First-principles data

crystal	symmetry	method	remark	result
Na₂GaAlO₄	I-4, tetragonal	M06	-	computed lowest direct band-gap energy E_dir 6.240 eV
HgMgSe₂	Pmc2₁, orthorhombic	PET-OMat-S (machine-learned potential)	without LO-TO splitting	highest phonon wavenumber at q = 0 (without LO–TO splitting) 267 cm⁻¹